Simulation summary

| Formula | Case | Functional | Remark | Result |
|---|---|---|---|---|
| oxygen vacancy (V_O) in the vicinity of the Al2O3/Si(001) interface | 0.2 Å into the amorphous Al2O3 from interface 1, the upper (001) face of Si against Al2O3, total charge 0, reaction: among the atoms of the O vacancy + H2, a step that breaks Si-Si, Al-O, O-Al, O-Al and H-H and forms Si-H, Si-H, Si-H and Al-H | HSE | one path at one site in one model; a more direct path may be much lower; not checked against measurements | forward barrier 1.79 eV; reverse barrier 1.19 eV |
| a Ge dangling bond (backed by two Ge and one Si) near the interface of SiO2 on relaxed Si0.25Ge0.75(001) | 0.5 Å into the Si0.25Ge0.75 from interface 2, total charge 0, reaction: Ge• + H2 → Ge-H + H | RPBE | one path at one site in one model; the released atom ends up bonded, not free; the reactants have a lower arrangement; the same calculation in HSE06 missed its lab check | forward barrier 0.21 eV; reaction energy (final less initial state) -0.54 eV |